First-principles data

According to r2SCAN meta-GGA, the (01-13) surface of trigonal Zr2N2S in P-3m1, trigonal has an E_surf of 1.32 J m-2.
At the r2SCAN meta-GGA level, the (10-14) surface of hexagonal BaGdZn2Ge2 in P6_3/mmc, hexagonal shows an E_surf of 0.89 J m-2.